Computed values

Calculations on the (100) facet of Th3P4-type La<sub>3</sub>Te<sub>4</sub> (La-terminated, with 2 Te beneath) with r2SCAN+rVV10 yield a workfunction of 2.66 eV.

Calculations on a pair made of an Al atom occupying a Si lattice site and a N vacancy defect (AlSi–VN) in beta-Si<sub>3</sub>N<sub>4</sub> (P6<sub>3</sub>/m) with HSE06 (remark: at or just beyond a band edge in HSE06) yield a transition level ε(2-/3-) measured from the VBM of 6.14 eV and a transition level ε(2-/3-) measured down from the CBM of -0.37 eV.

Calculations on Si migration by the vacancy mechanism in GeSi3 (P-4m2) (path: the easiest) with r2SCAN on a learned potential's paths yield an activation barrier for hopping of 0.34 eV.

With DD-RSH-CAM, we obtain for a C atom occupying a N lattice site (CN) in Ga<sub>2</sub>MgSiN<sub>4</sub> (I-42m) a transition level ε(3+/2+) measured from the VBM of 0.18 eV, a transition level ε(3+/2+) measured down from the CBM of 4.64 eV, a transition level ε(2+/+) measured from the VBM of 0.78 eV, a transition level ε(2+/+) measured down from the CBM of 4.05 eV, a transition level ε(+/0) measured from the VBM of 0.99 eV and a transition level ε(+/0) measured down from the CBM of 3.84 eV.